DFT results

Compound & System & Theory & Remark & Quadrupole coupling C_Q of ¹¹⁵In [MHz] \\
\hline
amorphous InGaZnO4 (cooled at 3 K/ps) & In atom (bonded to 6 O at 2.13 to 2.40 Å), defect-free, quenched sample 1 & LAK on r²SCAN geometries & such values missed their lab check, which had only other elements; a learned potential made the glass & 154 \\